CoFe in R-3m was studied in GGA-PBEsol (remark: doubtful), where its density of states within about 0.2 eV of the Fermi level equals 1.267 states/eV per atom and its spin polarisation near the Fermi level equals -33.43 %.